DFT results

When an isolated pair of neutral Mg and Ge atoms (lowest electronic state found, head-on collision, by centre-of-mass energy) is calculated with scalar-relativistic LDA (remark: not checked against measurements), the minimum interatomic separation R_min in a collision at 1000 eV is 0.4546 Å and the minimum interatomic separation R_min in a collision at 3000 eV is 0.3014 Å.